Computed values

| Compound | Space group | Case | Method | Remark | Result |
|---|---|---|---|---|---|
| bare Mo(110) surface | - | Br atom (bonded to Ti, and to 3 Mo of the surface; one of 2 alike) of intact adsorbed TiBr4, coverage = 0.89/nm2 | PBEsol ΔSCF on r²SCAN+rVV10 geometries | its lab check passed, but had no case like this; partly dissociated, with a bond stretched by over 18%; at best metastable, as a reacted form is lower | core-level Br 3d5/2 binding energy (from the Fermi level, calibrated to one measured line) 69.95 eV |
| amorphous mixed oxide of indium, gallium and zinc in the atomic proportions 1:1:2 | - | In atom (with a share of the trapped electrons; neighbours O at 2.15, 2.24, 2.25 and 2.37 Å; nearest metal Ga at 2.76 Å; 2.87 Å from the defect) at interstitial H (charge -1; as a hydroxyl; nearest metals Zn at 2.4 Å, In at 2.6 Å, In at 2.7 Å, Ga at 2.9 Å and Zn at 2.9 Å) | HSE06 on r²SCAN geometries | such values missed their lab check, which had only other elements; a learned potential made the glass; it may ionize in a larger cell; metals trap two of the electrons, and in HSE06 such forms are almost never as stable as charge +1; includes a lasting rearrangement of the glass; the sign means little, as η is near 1 | quadrupole coupling C_Q of ¹¹⁵In -234 MHz; field-gradient asymmetry η 0.83 |
| gaseous CaH | - | name: calcium monohydride | G0W0@ωB97X-D3(BJ)//ωB97X-D3(BJ) | not checked against measurements | binding energy of occupied level 1 (counted from the highest, with levels of like energy grouped) 5.9 eV; binding energy of occupied level 2 (counted from the highest, with levels of like energy grouped) 8.5 eV; binding energy of occupied level 3 (counted from the highest, with levels of like energy grouped) 8.9 eV |
| hexagonal GaN | - | substitutional Mn impurity at the Ga site paired with a substitutional Sn impurity at the Ga site, charge +1, spin 2, about C1 symmetry, nucleus: Ga with 4 N at 1.94 to 1.96 Å, 3.16 Å from the atom with the most spin | HSE06 | the isotropic part lacks core polarization | principal ⁶⁹Ga hyperfine value (smallest in size) 15.1 MHz; principal ⁶⁹Ga hyperfine value (middle in size) 15.6 MHz; principal ⁶⁹Ga hyperfine value (largest in size) 18.9 MHz |
| SiHCl3(ads) → SiCl3(ads) + H(ads) on TaSi2(10-12) (Si termination, F precoverage 15.7 nm⁻²) | - | lateral cell area: 1.53 nm² | r²SCAN+rVV10//rev-vdW-DF2 | the same calculation in rev-vdW-DF2 missed its lab check on clean surfaces' barriers; the surface itself rearranges; the layer rearranges into a lower form than its reference; the layer has a lower arrangement that the search missed; counts from the reactant's rearranged layer; the top may be too high, as its layer is in a higher form than the reactant's; the search may have missed a lower arrangement of the layer; may include a further rebuilding of the surface | activation barrier from the adsorbed reactant 2.25 eV |
| Mg1 Se2 Zn1 | P-4m2, #115 | substitutional Te impurity at the Se site, ordered phase of the alloy | r²SCAN+rVV10 with HSE06 band edges | - | highest stable charge 1 e; lowest stable charge 0.00 e |
| Mg and Hf co-doped wurtzite GaN (16.7% and 16.7% of cation sites, respectively) | - | (0001) thin film, in-plane biaxial strain +2%, one Ga32Mg8Hf8N48 quasirandom supercell, homogeneous ferroelectric switching along the path through the planar h-BN-like configuration | HSE06 on r²SCAN+rVV10 geometries | not checked against measurements | switching barrier 257.4 meV per formula unit |
| Ir(C2H4)2Cp adsorbed on Si-terminated IrSi(011) (axes b < a < c) | - | - | rev-vdW-DF2 | - | zero-point energy change on adsorption 0.01 eV; net Bader charge on the adsorbate -0.82 e; work function change on adsorption (one adsorbate per 1.57 nm²) -0.72 eV |
| Sn/TiN(111) (single adatom, 1 ML NH adsorbed at next-layer N sites) | - | - | r²SCAN+rVV10 | an idealized termination | distance to the nearest N atom (at the easiest hop's saddle) 2.11 Å; height above the clean surface's outermost atom (at the easiest hop's saddle) 0.66 Å; Bader charge (at the easiest hop's saddle) 1.01 e; magnitude of its Hirshfeld spin moment (at the easiest hop's saddle) 0.00 μB |
| SiI3N(CH3)2* → SiI2N(CH3)2* + I* on the Sc/Si-terminated ScSi(010) surface (lattice constants c < a < b) | - | - | r²SCAN+rVV10//rev-vdW-DF2 | the same calculation in rev-vdW-DF2 missed its lab check; it probably has a faster way to split; no saddle, as the path falls straight to the products; a reactant or product has no intact minimum | energy of the proposed path's top relative to the gas-phase reactant -1.28 eV |
| an adlayer of NH3 on Ir(100) | - | 1.19 nm² cell | r²SCAN+rVV10//rev-vdW-DF2 | - | mean adsorption energy per adsorbate (negative if bound) (0.8 per nm²) -1.55 eV; mean adsorption energy per adsorbate (negative if bound) (3.4 per nm²) -1.32 eV; mean adsorption energy per adsorbate (negative if bound) (5.0 per nm²) -1.09 eV; mean adsorption energy per adsorbate (negative if bound) (6.7 per nm²) -0.88 eV |
| H-passivated Ge(001)-(2×1) | - | reaction SiH3(g) + H* → SiH4(g) (abstraction by a radical) at a surface Sn atom next to Ge, lateral cell area of 2.56 nm² | rev-vdW-DF2//r²SCAN+rVV10 | r2SCAN+rVV10 missed its lab check on barriers; no saddle was found | overall barrier (largest rise from any state to a later one, desorption included) 0.20 eV |
| Q³ α-cristobalite SiO2(101) surface (4.9 SiOH nm⁻²) | - | band of the bend of OH bonded to Si (mixed with the Si-O stretch of OH bonded to Si; motion of the slab's own bonds; the lower in wavenumber of 2 such; 2 modes per cell) at the reacting site after the step O-SiMe3* + MoO2Cl2 → O-MoO2Cl* + SiMe3Cl (earlier: SiMe3(NMe2) binds at O-H and loses NMe2 as HNMe2), A_cell = 1.6 nm² | PBEsol | not checked against measurements; the product may have lower forms; less sure, as it couples to atoms that were held | infrared intensity (per cell, field normal to the surface) 4.4 km/mol |
| InAlP2 | P-4m2 | interstitial Pd | DD-RSH-CAM | a lower state may be missing; a further charge may be stable; this method missed its lab check | highest stable charge 1 e; lowest stable charge 0.00 e |
| orthorhombic Sb2Se3 | Pnma | interstitial Ru | DD-RSH-CAM | a lower state may be missing; less sure for a partly filled d or f shell; a charge may not be stable; this method missed its lab check | transition level above valence band (+3/+2) 0.28 eV; transition level below conduction band (+3/+2) 1.09 eV |
| dissociative (e,2e) ionization of gas-phase Pt(C2H4)(CO)2 to C2H4⁺ and neutral Pt(CO)2 | - | - | CCSD(T)//ωB97X-D3(BJ) | not checked against measurements | thermochemical threshold energy at 0 K 11.48 eV |